First-principles data

Q: What does r²SCAN+rVV10 give for a neutral vacant sulfur site (Va(S)) in CdIn₄As₄S in R3m, No. 160?
A: The change in net spin moment caused by a single vacancy is 0.00 μB.

Q: What does r2SCAN give for a neutral vacant oxygen site (Va(O)) in Pr₂ScGaO₆ in P2₁/c, No. 14 (remark: 4f moments left out)?
A: The change in net spin moment caused by a single vacancy is 0.00 μB.

Q: What does r²SCAN+U give for a neutral vacant oxygen site (Va(O)) in CoAl₃O₆ in R3, No. 146?
A: The change in net spin moment caused by a single vacancy is 0.00 μB.

Q: What does r2SCAN give for a neutral vacant oxygen site (Va(O)) in In₃Ti₈O₁₇ in C2/m, No. 12?
A: The change in net spin moment caused by a single vacancy is -3.32 μB.